DFT results

According to r2SCAN, Cs2Rb4Au6SbAs3 in Pm (remark: doubtful: it includes the strain energy of another functional's geometry) has a CsRb2Au3Sb2–CsRb2Au3As2 mixing energy (R-3m endmembers as reference) of 2.269 meV per atom.